Computed values

hexagonal Zr2V in P6/mmm
functional: r2SCAN
remark: without LO-TO splitting
highest phonon wavenumber at q = 0 (without LO–TO splitting): 183 cm^-1

Mn5Fe in P-62m, +2.25% shear strain between [11-20] and [1-100]
functional: MEAM (force field)
remark: without LO-TO splitting
highest phonon wavenumber at q = 0 (without LO–TO splitting): 238 cm^-1

monoclinic hafnium triselenide (HfSe3) in P21/m, -1.5% biaxial strain in the (001) plane
functional: r²SCAN+D3(BJ)
remark: without LO-TO splitting
highest phonon wavenumber at q = 0 (without LO–TO splitting): 289 cm^-1
experiment: unstrained HfSe3 (P21/m): highest zone-centre phonon 295 cm⁻¹ (298 K, Ag mode, Raman)

trigonal BGa2As2Sb in P3m1
functional: r2SCAN
remark: without LO-TO splitting
highest phonon wavenumber at q = 0 (without LO–TO splitting): 607 cm^-1

YFe2Ga2C in P4/mmm, +3% biaxial strain in the (001) plane
functional: PBEsol
remark: without LO-TO splitting
highest phonon wavenumber at q = 0 (without LO–TO splitting): 437 cm^-1

rhombohedral Sn3Si11 in R3m
functional: PBEsol
remark: without LO-TO splitting
highest phonon wavenumber at q = 0 (without LO–TO splitting): 475 cm^-1

MgCdO2 in R3m, at 4 GPa
functional: SOGGA
remark: without LO-TO splitting
highest phonon wavenumber at q = 0 (without LO–TO splitting): 590 cm^-1

CdSn2I6 in C2/m, +0.5% uniaxial strain along [100]
functional: rVV10
remark: without LO-TO splitting
highest phonon wavenumber at q = 0 (without LO–TO splitting): 132 cm^-1